a-Si₃N₄ with an areal density of 4.3 per nm² for NH₂ and 4.3 per nm² for NH, bis(ethylcyclopentadienyl)ruthenium adsorbed on a full inhibitor layer of 2,2,6,6-tetramethyl-3,5-heptanedione (enol) (bound by Hthd + NH2* → C11H19O2* + NH3; 1.7 per nm²), less one molecule per cell,, surface cell area 1.16 nm² | r2SCAN+rVV10 (remark: crowded by its periodic images; one patch of a glass that a learned potential made; the reference layer relaxed to a lower form; the slab has a lower form) | shortest distance from the molecule's H to the surface's H: 2.12 Å | height of the precursor's Ru above the undisturbed layer's top heavy atom: -0.6 Å | net Bader charge of the adsorbed molecule: 0.00 e
clean tungsten (110) surface, H2 adsorbed on a full inhibitor layer of trimethoxy(propyl)silane (bound by Si(nPr)(OMe)3 → SiC5H13O2* + CH2O* + ½ H2; 2.0 per nm²), surface cell area 1.48 nm² | r2SCAN+rVV10 (remark: the reference surface relaxed to a lower form) | shortest distance from the molecule's H to the surface's H: 2.58 Å | net Bader charge of the adsorbed molecule: 0.00 e